First-principles data

The recoil ejection of NH2 from the surface of H-modified TiN(100) (5.6 H nm⁻² added to the bare surface) (kick along the outward normal to the group NH2 as a whole, which has 2 N-Ti bonds to the surface and whose N lies 0.71 Å below the highest atom, 0.71 nm² cell at 0 K, one trajectory after a recoil of 4.055 eV) was studied in r²SCAN molecular dynamics, where its gain in potential energy (at 8 fs) equals 0.88 eV, its gain in potential energy (at 16.95 fs) equals 2.06 eV, its gain in potential energy (at 30.45 fs) equals 3.07 eV, its gain in potential energy (at 48.45 fs) equals 3.36 eV and its gain in potential energy (at 70.95 fs) equals 3.40 eV.
One impact of a neutral 25 eV He atom on NH2/NH-terminated amorphous Si3N4 after structural rearrangement (incident along the normal, on a line that passes 1.12 Å from N 4.2 Å below the top and 0.41 Å from Si 5.2 Å below the top, slab at 0 K, depths below the host's highest atom, negative above it) was studied in r²SCAN molecular dynamics (remark: the pseudopotentials make the closest collision's repulsion too low; one trajectory, not a mean; a learned potential made the glass), where its gain in potential energy (at 54.3 fs) equals 6.07 eV and its gain in potential energy (at 95 fs) equals 4.93 eV.
The recoil ejection of H from the surface of initially clean Mo(110) with 28.6 H atoms added per nm² (kick along the outward normal to the H atom, which has 1 H-Mo bond to the surface and is outermost, 0.84 nm² cell at 0 K, one trajectory after a recoil of 2.838 eV) was studied in r²SCAN molecular dynamics, where its gain in potential energy (at 2.45 fs) equals 0.91 eV, its gain in potential energy (at 5.79 fs) equals 2.00 eV, its gain in potential energy (at 10.91 fs) equals 2.43 eV, its gain in potential energy (at 18.14 fs) equals 2.58 eV, its gain in potential energy (at 28.68 fs) equals 2.61 eV and its gain in potential energy (at 40.38 fs) equals 2.62 eV.
The recoil ejection of F from the surface of initially bare MgO(100), then modified (O replaced by 2 F: 0.7 per nm²) (kick along the outward normal to the F atom, which has 5 F-Mg bonds to the surface and lies 1.86 Å below the highest atom, 1.41 nm² cell at 0 K, one trajectory after a recoil of 15.3 eV) was studied in r²SCAN molecular dynamics, where its gain in potential energy (at 40.03 fs) equals 7.36 eV, its gain in potential energy (at 48.05 fs) equals 8.09 eV and its gain in potential energy (at 57.7 fs) equals 8.57 eV.
The recoil ejection of O from the surface of bare (010) surface of β-Ga2O3 in a reconstructed form (kick along the outward normal to the O atom, which has 3 O-Ga bonds to the surface and lies 1.53 Å below the highest atom, 1.37 nm² cell at 0 K, one trajectory after a recoil of 8.658 eV) was studied in r²SCAN molecular dynamics, where its gain in potential energy (at 5.49 fs) equals 2.17 eV, its gain in potential energy (at 12.27 fs) equals 3.93 eV, its gain in potential energy (at 21.73 fs) equals 5.30 eV, its gain in potential energy (at 36.92 fs) equals 6.78 eV, its gain in potential energy (at 56.79 fs) equals 7.49 eV and its gain in potential energy (at 77.79 fs) equals 7.29 eV.
One impact of a neutral 25 eV Ar atom on single WS2 sheet (incident along the normal, on a line that passes 1.08 Å from S at the top and 1.12 Å from W 1.6 Å below the top, slab at 0 K, depths below the host's highest atom, negative above it) was studied in r²SCAN molecular dynamics (remark: one trajectory, not a mean), where its gain in potential energy (at 1.2 fs) equals -0.02 eV, its gain in potential energy (at 7.1 fs) equals 0.08 eV, its gain in potential energy (at 13 fs) equals 0.93 eV, its gain in potential energy (at 19.2 fs) equals 4.57 eV, its gain in potential energy (at 26.5 fs) equals 10.82 eV and its gain in potential energy (at 39.2 fs) equals 18.09 eV.
The recoil ejection of AlCl(OH2) from the surface of rearranged form of amorphous Al2O3 with OH, then modified (added HCl: 3.6 per nm²) (kick along the outward normal to the group AlCl(OH2) as a whole, which has 3 Al-O bonds to the surface and whose Al lies 1.47 Å below the highest atom, 1.11 nm² cell at 0 K, one trajectory after a recoil of 10.38 eV) was studied in r²SCAN molecular dynamics (remark: may be off, as the trajectory didn't conserve energy well; a learned potential made the glass), where its gain in potential energy (at 10.3 fs) equals 1.05 eV, its gain in potential energy (at 22.3 fs) equals 2.73 eV, its gain in potential energy (at 35.8 fs) equals 4.08 eV, its gain in potential energy (at 52.3 fs) equals 5.37 eV, its gain in potential energy (at 71.8 fs) equals 6.36 eV and its gain in potential energy (at 100.3 fs) equals 7.29 eV.
Within r²SCAN molecular dynamics, the recoil ejection of S from the surface of initially clean Cu(110) with 8.4 S atoms added per nm² (kick along the outward normal to the S atom, which has 4 S-Cu bonds to the surface and is outermost, 0.72 nm² cell at 0 K, one trajectory after a recoil of 6.292 eV) is found to have a gain in potential energy (at 96.49 fs) of 4.75 eV and a gain in potential energy (at 133.91 fs) of 5.26 eV.
Within r²SCAN molecular dynamics, one impact of a neutral 25 eV Ar atom on α-cristobalite SiO2 (101), 4.9 OCH3 nm⁻² (incident along the normal, aimed at a point 0.1 Å from the highest Si atom, on a line that passes 1.24 Å from H 1.9 Å above the top and 1.33 Å from C 0.8 Å above the top, slab at 0 K, depths below the host's highest atom, negative above it) (remark: the total energy wasn't well conserved; one trajectory, not a mean) is found to have a gain in potential energy (at 42.2 fs) of 5.10 eV, a gain in potential energy (at 72.1 fs) of 11.26 eV, a gain in potential energy (at 111.7 fs) of 11.96 eV, a gain in potential energy (at 189.6 fs) of 9.25 eV, a gain in potential energy (at 250 fs) of 7.99 eV and a gain in potential energy (at 290.1 fs) of 6.37 eV.
One impact of a neutral 25 eV Cl atom on Si(100)-(2×1):Br with one Br per dimer Si atom (incident along the normal, on a line that passes 0.93 Å from Br 2.1 Å above the top and 0.70 Å from Si at the top, slab at 0 K, depths below the host's highest atom, negative above it) was studied in r²SCAN molecular dynamics (remark: one trajectory, not a mean), where its gain in potential energy (at 0.8 fs) equals -0.30 eV, its gain in potential energy (at 6.1 fs) equals -0.35 eV, its gain in potential energy (at 11.5 fs) equals -0.35 eV, its gain in potential energy (at 16.9 fs) equals 0.76 eV, its gain in potential energy (at 22.7 fs) equals 8.15 eV and its gain in potential energy (at 25.8 fs) equals 10.90 eV.
Within r²SCAN molecular dynamics, one impact of a neutral 50 eV Ne atom on fluorinated monoclinic HfO2(-111), with 18.3 F per nm² (incident along the normal, on a line that passes 1.14 Å from F 1.0 Å above the top and 1.30 Å from Hf 0.5 Å below the top, slab at 0 K, depths below the host's highest atom, negative above it) (remark: one trajectory, not a mean) is found to have a gain in potential energy (at 20.3 fs) of 13.68 eV, a gain in potential energy (at 24.2 fs) of 15.46 eV, a gain in potential energy (at 27.7 fs) of 23.06 eV, a gain in potential energy (at 57.9 fs) of 30.20 eV, a gain in potential energy (at 155.1 fs) of 21.11 eV and a gain in potential energy (at 286.7 fs) of 20.47 eV.
Within r²SCAN molecular dynamics, one impact of a neutral 5 eV H atom on Si0.5Ge0.5(100)-(2×1), with one Cl on each dimer atom (incident along the normal, on a line that passes 0.53 Å from Cl 2.0 Å above the top and 1.22 Å from Ge at the top, slab at 0 K, depths below the host's highest atom, negative above it) (remark: one trajectory, not a mean) is found to have a gain in potential energy (at 68.5 fs) of 0.08 eV.